Calculations on iridium-193 Mössbauer spectra of cubic Y$_{4}$IrIn [F$\bar{4}$3m] with r2SCAN yield a ΔE$_{Q}$(Ir) of 4.41 mm/s, a V$_{zz}$ at the Ir nucleus of 28.6 ×10²¹ V/m² and an EFG asymmetry parameter η at the Ir site of 0.00.